{"formula": "Au3NbTe4", "sg": "P-43m", "case": "Pb substituting for Au, 1 in 12", "xc": "PET-OMat-S (machine-learned potential)", "substitutional energy [eV]": 0.73}
{"formula": "TiTaCo2Al4", "sg": "Pmm2", "case": "Mo substituting for Ta, 1 in 4", "xc": "PBEsol", "substitutional energy [eV]": -0.19}
{"formula": "Al4 Cu1 Mo1", "sg": "P4/mmm", "case": "Mn replacing Cu, 1-in-4 replacement", "xc": "HSE06", "remark": "doubtful", "substitutional energy [eV]": 1.42}
{"formula": "barium gallate", "sg": "Cc", "case": "Sn replacing Ga (site 1 of 2), 1-in-8 replacement", "xc": "r2SCAN", "substitutional energy [eV]": 2.02}
{"formula": "Al1 Hf1 Pt1 Rh1", "sg": "I-4m2", "case": "Si replacing Al, 1-in-8 replacement", "xc": "AM05", "remark": "doubtful: it includes the strain energy of another functional's geometry", "substitutional energy [eV]": 0.66}
{"formula": "ordered ZnSe0.5Te0.5", "sg": "P3m1", "case": "In replacing Zn (next to 1 Se and 3 Te), 1-in-18 replacement", "xc": "PET-OMAD-S (machine-learned potential)", "substitutional energy [eV]": 0.65}
{"formula": "Ag1 Ba1 Pd1 Sb2", "sg": "Cmme", "case": "Ge replacing Sb (4-fold site), 1-in-12 replacement", "xc": "PET-MAD-S 1.6 (machine-learned potential)", "substitutional energy [eV]": 0.36}
{"formula": "Mg3Zr4", "sg": "P63/m", "case": "Al substituting for Mg, 1 in 12", "xc": "PET-OMat-S (machine-learned potential)", "substitutional energy [eV]": -0.57}
{"formula": "Ir1 Pt1 Si4", "sg": "Fddd", "case": "Ga replacing Si, 1-in-16 replacement", "xc": "PBEsol", "substitutional energy [eV]": 0.14}
{"formula": "As3 Ga5 In2 P4", "sg": "Cm", "case": "Sn replacing Ga (site 2 of 5), 1-in-10 replacement", "xc": "PBEsol", "remark": "doubtful", "substitutional energy [eV]": 1.35}
{"formula": "Ag2 Ca1 Se2", "sg": "P-3m1", "case": "Bi replacing Ca, 1-in-6 replacement", "xc": "r2SCAN", "substitutional energy [eV]": 5.07}
{"formula": "CdHgSeTe", "sg": "P3m1", "case": "Sb substituting for Se (site 1 of 3), 1 in 9", "xc": "r²SCAN+rVV10", "substitutional energy [eV]": 1.43}
{"formula": "Hg3 Se1 Te5 Zn3", "sg": "Pm", "case": "Sb replacing Hg (site 2 of 3), 1-in-6 replacement", "xc": "HSE06", "remark": "doubtful: it includes the strain energy of another functional's geometry", "substitutional energy [eV]": 2.32}
{"formula": "Ba2 Ga4 In3 Sn1", "sg": "C222", "case": "Li replacing Ga (site 2 of 3), 1-in-12 replacement", "xc": "r2SCAN", "substitutional energy [eV]": -0.17}
{"formula": "Al1 As1 Ga3 N3", "sg": "Cm", "case": "In replacing Al (site 1 of 2), 1-in-4 replacement", "xc": "BEEF-vdW", "remark": "doubtful: it includes the strain energy of another functional's geometry", "substitutional energy [eV]": 2.33}
{"formula": "Fe1 Ga1 Rh1 Ru1", "sg": "F-43m", "case": "Mn replacing Ru, 1-in-8 replacement", "xc": "r2SCAN", "remark": "doubtful: it includes the strain energy of another functional's geometry", "substitutional energy [eV]": 0.18}